DFT results

Crystal & Space group & Case & Theory & Remark & Average displacement of first-nearest-neighbor atoms away from the defect site [Å] & Maximum change in position of a host atom [Å] \\
\hline
In$_2$GaAl$_4$P$_7$ & Imm2 & neutral vacant In site, supercell of 28 atoms & r2SCAN & - & -0.187 & 0.321 \\
Mo6AgSe8 & R-3 & neutral Se vacancy (next to 4 Mo), 30-atom cell & r2SCAN & - & -0.004 & 2.725 \\
Rb$_2$ReCl$_6$ & Fm$\bar{3}$m & neutral vacant Cl site, supercell of 36 atoms & r2SCAN & not the ground state & -0.062 & 0.205 \\
Ti$_3$Ru$_4$Al & Pmmm & neutral vacant Ti site (14-fold site), supercell of 32 atoms & r2SCAN & - & -0.023 & 0.084 \\